Calculated properties

CH2CH on the Al/Ir-terminated (110) surface of IrAl by RPBE//rev-vdW-DF2 (remark: the same calculation in rev-vdW-DF2 missed its lab check) → formation energy (against CH4(g) and H2(g)) 2.39 eV